zinc-blende SiGe, N_Si, an ordered alloy, charge 0, spin 1/2, about Td symmetry, nucleus: Ge with 4 Si at 2.40 Å, 5.71 Å from the atom with the most spin, mean of 12 alike / r2SCAN on HSE06 geometries (remark: the isotropic part lacks core polarization) / isotropic ⁷³Ge hyperfine coupling a: -1.55 MHz / axial ⁷³Ge hyperfine coupling b (A∥ = a + 2b): -0.01 MHz
rutile GeO2, Al_Ge, charge 0, spin 1/2, about Cs symmetry, nucleus: Ge with 6 O at 1.83 to 1.98 Å, 1.98 Å from the atom with the most spin / HSE06 (remark: the isotropic part lacks core polarization) / isotropic ⁷³Ge hyperfine coupling a: 6.66 MHz / axial ⁷³Ge hyperfine coupling b (A∥ = a + 2b): 0.27 MHz
diamond-cubic Ge (Fd-3m), vacancy of Ge next to interstitial F, at the measured lattice, charge -2, spin 1/2, about C1 symmetry, nucleus: Ge with 3 Ge at 2.46 to 2.52 Å and 1 F at 2.60 Å, with the most spin / PBEsol on HSE06 geometries (remark: probably depends on the cell's size; sensitive to the k-mesh; the isotropic part lacks core polarization) / isotropic ⁷³Ge hyperfine coupling a: -154 MHz / axial ⁷³Ge hyperfine coupling b (A∥ = a + 2b): -5.85 MHz